DFT results

Within DFT (LDA), a (001) slab of B20 manganese monosilicide (P213) (t_film = 4.4 Å) is found to have a surface energy γ of 2.7 J m-2.